{"compound": "Cd₅Rh₂", "space_group": "#55", "method": "r2SCAN meta-GGA", "shear modulus [GPa]": 35.0, "Young's modulus [GPa]": 94.5, "Poisson ratio": 0.35, "density [g/cm³]": 9.65, "hydrostatic bulk modulus [GPa]": 104, "universal anisotropy index": 0.21}
{"compound": "SnF₄", "space_group": "#88", "method": "r2SCAN meta-GGA", "shear modulus [GPa]": 28.1, "Young's modulus [GPa]": 74.2, "Poisson ratio": 0.32, "density [g/cm³]": 5.50, "hydrostatic bulk modulus [GPa]": 64.4, "universal anisotropy index": 2.2, "experiment": "SnF4 (tetragonal, I4/mmm): density 4.78 g/cm³"}
{"compound": "C8H6ClN3O", "space_group": "P-1", "method": "r2SCAN+rVV10", "shear modulus [GPa]": 5.7, "Young's modulus [GPa]": 15.2, "Poisson ratio": 0.33, "density [g/cm³]": 1.68, "hydrostatic bulk modulus [GPa]": 13.6, "universal anisotropy index": 6.1}
{"compound": "HoRhIn", "space_group": "P-62m", "method": "r2SCAN meta-GGA", "shear modulus [GPa]": 31.2, "Young's modulus [GPa]": 85.6, "Poisson ratio": 0.37, "density [g/cm³]": 10.2, "hydrostatic bulk modulus [GPa]": 109, "universal anisotropy index": 0.59}
{"compound": "VRbP₂O₇", "space_group": "#14", "method": "r2SCAN+U", "shear modulus [GPa]": 42.4, "Young's modulus [GPa]": 103, "Poisson ratio": 0.22, "density [g/cm³]": 3.42, "hydrostatic bulk modulus [GPa]": 59.8, "universal anisotropy index": 0.60}
{"compound": "SrBi(BO3)2", "space_group": "C2/c", "method": "r2SCAN meta-GGA", "shear modulus [GPa]": 34.6, "Young's modulus [GPa]": 91.9, "Poisson ratio": 0.33, "density [g/cm³]": 5.19, "hydrostatic bulk modulus [GPa]": 84.5, "universal anisotropy index": 2.1}
{"compound": "Ga₃Zn₆La₂", "space_group": "#189", "method": "r2SCAN meta-GGA", "shear modulus [GPa]": 33.7, "Young's modulus [GPa]": 87.8, "Poisson ratio": 0.30, "density [g/cm³]": 6.79, "hydrostatic bulk modulus [GPa]": 73.8, "universal anisotropy index": 0.05}
{"compound": "Al₃Co₂", "space_group": "#139", "method": "r2SCAN meta-GGA", "shear modulus [GPa]": 101, "Young's modulus [GPa]": 250, "Poisson ratio": 0.24, "density [g/cm³]": 5.42, "hydrostatic bulk modulus [GPa]": 161, "universal anisotropy index": 0.50}